DFT-r2SCAN gives PtBe [No. 198] a shear modulus of 74 GPa and a Young's modulus of 198 GPa.
DFT-r2SCAN gives MgRuS2(10-10) surface [No. 164] a surface energy of 1.02 J/m².
DFT-r2SCAN gives Ni3Cd2Sn [No. 42] a density of 8.81 g/cm³, an energy above competing phases of 70 meV/atom, a cohesive energy of 3.26 eV/atom and a states at Fermi level of 0.46 per eV per atom.
DFT-HSE06 predicts that Li(AsF5)15(BF4) [No. 156] has a calculated band gap of 5.46 eV.
DFT-r2SCAN predicts that AcAlN2 [No. 59] has a calculated band gap of 0.76 eV.
DFT-HSE06 gives Ca3Sn2As2Se2 [No. 164] a calculated band gap of 0.49 eV.
r2SCANh predicts that zinc tantalate [No. 150] has a calculated band gap of 4.75 eV. Measurements on ZnTa2O6 (Pbcn) find a band gap of 4.36 eV.
r2SCAN+rVV10 predicts that CuAu2TaTe4(111) surface [No. 111] has a surface energy of 0.56 J/m².
r2SCAN, harmonic predicts that BaGeAs2 [No. 122] has a lowest optical phonon at Γ (negative if imaginary) by r2SCAN of 61 cm⁻¹, a highest phonon at Γ without the LO shift by r2SCAN of 263 cm⁻¹, a lowest phonon among the waves that double the cell (negative if imaginary) by r2SCAN of -10 cm⁻¹, a most imaginary phonon (negative, or 0 if there is none) by r2SCAN of -10 cm⁻¹ and a top of the phonon spectrum by r2SCAN of 281 cm⁻¹.
DFT-r2SCAN predicts that V2Mo4N7(0001) surface [No. 186] has a surface energy of 1.85 J/m².
DFT-r2SCAN predicts that ThNi2Ir3(11-20) surface [No. 191] (spin polarisation off) has a surface energy of 2.48 J/m².
DFT-HSE06 gives KRhGeSeS3 [No. 148] a calculated band gap of 2.14 eV.